Computed values

Ca₂Al₃ [Fdd2, No. 43]
functional: HSE06 hybrid DFT
remark: doubtful: it includes the strain energy of another functional's geometry
E_f: -0.25 eV per atom

Ba₂AlGa₃O₈ [P3, No. 143]
functional: r2SCAN meta-GGA
E_f: -2.65 eV per atom